DFT results

1. orthorhombic BaP2O4H4 (space group Ccce), uniaxial strain ∥ [001]: +1%: BLYP+D3(BJ) (remark: doubtful: it relaxed to a cell whose proportions differ from the given one's by over 8%) computed band gap 4.49 eV
2. L10 NiMn (space group P4/mmm), on the lattice of RuMn: PBEsol+DMFT computed band gap 0.00 eV [measured: unstrained NiMn (L1_0, P4/mmm): band gap 0 eV (a metal, no gap)]
3. VGe2 (space group P6222), +3.6% biaxial strain in the (11-20) plane: GAM electronic density of states near the Fermi level (within about 0.2 eV) 0.747 states/eV per atom, strain energy Es 41.29 meV atom⁻¹, half-trace of the in-plane stress tensor (compression negative) 12.54 GPa
4. orthorhombic AlB4Sb5 (space group Imm2): MACE-MPA-0 (machine-learned potential) (remark: without LO-TO splitting) maximum zone-center phonon frequency (no LO-TO splitting) 486 cm⁻¹